Calculated properties

* MgYCu2 (#194): r2SCAN formation energy -0.21 eV per atom
* Co2PtNiAlSi (#24): AM05 calculated band gap 0.00 eV
* CuCdInS3 (#8): HSE06 volume 22.8 Å³ per atom
* CuAl3 (#59): PET-OMAD-S (machine-learned potential) volume 14.7 Å³ per atom
* Co6Zn3Sn2Pb (Immm): r2SCAN density of states within about 0.4 eV of the Fermi level 0.679 states/eV per atom, spin polarisation near the Fermi level -26.15 %, highest zone-centre vibration of the computed cell 233.0 cm⁻¹, largest spin moment on one atom 0.801 μB, energy of mixing from Co2ZnSn and Co2ZnPb in the Fm-3m structure 1.724 meV/atom
* LiYLuF7 (#38): r2SCAN volume 16.4 Å³ per atom
* orthorhombic YAlO3, uniaxial [100] strain of +2.4%: r²SCAN+D3(BJ) calculated band gap 6.26 eV
* BaZn3Al (#107): HSE06 bulk modulus 44 GPa
* Y2PtCuAl4 (#38): PET-MAD-S 1.6 (machine-learned potential) volume 18.6 Å³ per atom
* Hf2Zr4Ni3Ru3 (#139): HSE06 density of states within about 0.4 eV of the Fermi level 0.584 states/eV per atom, highest zone-centre vibration of the computed cell 220.7 cm⁻¹
* Ga3BP4 (#115), under biaxial strain of +2.25% in the (001) plane: MACE-MPA-0+D3(BJ) (machine-learned potential) volume 18.1 Å³ per atom
* alpha-Pt2Si, uniaxial [001] strain of +1%: HSE06 density of states within about 0.2 eV of the Fermi level 0.201 states/eV per atom, mean Fermi velocity 12.90 10⁵ m/s, energy relative to the unstrained cell 0.944 meV/atom, uniaxial stress, positive in tension 1.778 GPa